| Formula | Functional | Vacuum-level shift ΔE_vac upon sheet adsorption [eV] |
|---|---|---|
| monolayer HfS2 on Cd(10-10) | r²SCAN+rVV10 | 0.902 |
| 1L-GaSe in contact with cadmium(10-10) | r²SCAN+rVV10 | -0.094 |